{"compound": "BeZnSe2", "space_group": "R3m", "system": "+1.5% biaxial strain in the (0001) plane", "method": "GGA-PBEsol", "cell volume per atom [Å3/atom]": 20.0}
{"compound": "Nb-Ru-Rh-Ga compound NbRuRhGa", "space_group": "No. 99", "method": "r2SCAN+D3(BJ)", "cell volume per atom [Å3/atom]": 14.5}